We ran PBE0-D3(BJ) on the gas-phase reaction AuCl(NCMe) → AuCl + MeCN (NCMe: acetonitrile) and found that its r(Au-N), leaving ligand, reactant geometry is 1.959 angstrom, its total Wiberg-Mayer bond order to the leaving ligand is 0.44, its compliance-based force constant of the bond that breaks is 232 N/m, its net Bader charge on the leaving group in the reactant is 0.09 e and its vertical electronic dissociation energy (unrelaxed fragments) is 186 kJ mol⁻¹.